DFT results

Pt2NdB (10-10) (#180), outermost layer half a layer of Pt, subsurface Pt | r²SCAN | workfunction: 4.04 eV